Q: What does r²SCAN give for rhombohedral SnIn4MgS8 (R3m) (at 300 K) (remark: metallic, and in good metals electrons carry most of the heat; the lattice part leaves out scattering by electrons, so may be too high)?
A: The κL,a is 2.4 W/m·K, the κph ∥ b is 2.4 W/m·K and the c-axis phonon thermal conductivity kph is 2.4 W/m·K.

Q: What does r²SCAN give for In3Se2 (R-3m)?
A: The Tc with μ* = 0.10 is 1.0 K and the Tc with μ* = 0.16 is 0.27 K.

Task: estimate the r²SCAN result for monoclinic AlSO4F (C2/c) (at 600 K).
Answer: κL,a 3.4 W/m·K, κph ∥ b 3.2 W/m·K and c-axis phonon thermal conductivity kph 4.0 W/m·K

Task: estimate the r2SCAN + SOC result for conduction electrons in monoclinic PdGeSeS2 (C2/m).
Answer: peak thermoelectric power factor per relaxation time at 300 K for a thermopower magnitude of 100 μV/K or more 8.1 ×10¹⁰ W/(m K² s) and peak thermoelectric power factor per relaxation time at 600 K for a thermopower magnitude of 100 μV/K or more 30 ×10¹⁰ W/(m K² s)

Q: What does r²SCAN give for BaZrSi2O7 (P21/c)?
A: The average on-site IFC (Ba) is 103 N/m, the average on-site IFC (Zr) is 371 N/m, the average on-site IFC (Si) is 734 N/m and the average on-site IFC (O) is 299 N/m.

Q: What does r²SCAN give for tetragonal Cu2Sr2TeSF2 (P4mm) (remark: without LO-TO splitting)?
A: The highest Γ-point phonon frequency is 302 1/cm.

Q: What does HSE06 + SOC give for conduction electrons in tetragonal Ti2ZnLa2O8 (P-4m2)?
A: The thermoelectric power at 900 K and a carrier density of 1e+18 cm⁻³ is -662 μV K⁻¹, the thermoelectric power at 900 K and a carrier density of 1e+19 cm⁻³ is -464 μV K⁻¹, the thermoelectric power at 900 K and a carrier density of 1e+20 cm⁻³ is -266 μV K⁻¹ and the thermoelectric power at 900 K and a carrier density of 1e+21 cm⁻³ is -81 μV K⁻¹.

Q: What does r²SCAN give for orthorhombic GaMgON (Pca2_1)?
A: The O rms displacement from equilibrium along a, ⟨u_a²⟩^(1/2), at 298 K is 0.072 Å, the √⟨u_b²⟩ of O at 298 K is 0.069 Å, the square root of the c-axis mean-square displacement (MSD) of O at 298 K is 0.076 Å, the N rms displacement from equilibrium along a, ⟨u_a²⟩^(1/2), at 298 K is 0.066 Å, the √⟨u_b²⟩ of N at 298 K is 0.072 Å and the square root of the c-axis mean-square displacement (MSD) of N at 298 K is 0.065 Å.